DFT results

ordered AuGa₁.₅Al₀.₅ (P-4m2, tetragonal) | r²SCAN | ε′(633 nm) -4.4 | absorptive part ε_2 of the complex permittivity for 633 nm light 13
Zr3SnCN (P-3m1) | r²SCAN | ρλ product along the least favorable axis 75.7 ×10⁻¹⁶ Ω m²
B₃TaW (Cmcm, orthorhombic) | r²SCAN | σ_abs/V for a small spherical nanoparticle in water at λ = 400–700 nm 14 μm²/μm³ | σ_abs/V for a small spherical nanoparticle in water at λ = 700–1350 nm 2.8 μm²/μm³
niobium disulfide (NbS₂) (R-3m, rhombohedral) | r²SCAN+rVV10 | wavelength at the reflectance minimum 420 nm | reflectivity at the bottom of the spectral dip 17 %
Y6C2ON2 (C2/m) | r²SCAN | interband part of Im ε(ω) at a photon energy of 3 eV 5.4 | interband part of Im ε(ω) at a photon energy of 5 eV 5.0
CoIr₂Pt (P4mm, tetragonal) | r²SCAN | relative change in magnetic moment per unit volumetric strain, (dM/M)/(dV/V) 0.98 | hydrostatic bulk modulus 281 GPa
Cl₆GeRbSc (P312, trigonal) | r²SCAN+rVV10 | calculated band gap E_g 3.40 eV
C₁₄H₁₄CuN₄O₆ (P-1, triclinic) | r²SCAN+rVV10 | conduction-band density-of-states effective mass 7.5 m_e | CB effective density of states at room temperature 5.2e+20 per cm³ | separation between the lowest conduction band and the next one of the same spin 0.05 eV | energy distance to the bottom of the conduction band of opposite spin 0.08 eV | effective hole mass 5.4 m_e | hole density-of-states effective mass 6.6 m_e
Ba₂Ni₂Zn (Immm, orthorhombic) | r²SCAN | Ba 5p PDOS per atom integrated over occupied states 6.0 | Ba 5p-band center vs. E_F (occupied states) -14.03 eV | Ni 3d PDOS per atom integrated over occupied states 9.1 | Ni 3d-band center vs. E_F (occupied states) -1.52 eV | Zn 3d PDOS per atom integrated over occupied states 10 | Zn 3d-band center vs. E_F (occupied states) -7.30 eV
zinc phosphate (Zn₃(PO₄)₂) (P2₁/c, monoclinic) | r²SCAN shifted to the HSE06 gap | n(0) 1.70 | clamped-ion dielectric permittivity ε(∞) 2.90 | optical constant n at 589 nm 1.72 | long-wavelength refractive-index anisotropy 0.030 | Δn(589 nm) 0.031 | Abbe number 68
K2BaSb2O7 (I4/mmm) | r²SCAN | effective mass of electrons 0.41 m_e
Ba₂FN (R-3m, rhombohedral) | r²SCAN | energy offset between the first and second valence bands 0.10 eV
Al₉Ru₅Y₂ (I4/mmm, tetragonal) | r²SCAN | mean Bader atomic volume of yttrium 14.8 Å^3 | mean Bader atomic volume of ruthenium 28.6 Å^3 | mean Bader atomic volume of aluminum 8.8 Å^3
Ba₃Mg₂ (P-3m1, trigonal) | r²SCAN | orbital-resolved DOS at E_F for Ba 5d (eV⁻¹ per Ba atom) 1.11
Au₃BaCsH₆ (R3, rhombohedral) | r²SCAN shifted to the HSE06 gap | threshold energy for direct absorption of 1 per micrometer 3.43 eV | calculated absorption onset relative to the band gap 0.10 eV | threshold energy for direct absorption of 10 per micrometer 3.62 eV | α_direct at λ = 589 nm 0.00 per μm | ideal PCE at 0.5 μm absorber thickness (direct transitions only) 1.5 %
Ag₂ScSn (P4/mmm, tetragonal) | r²SCAN | K_0 87 GPa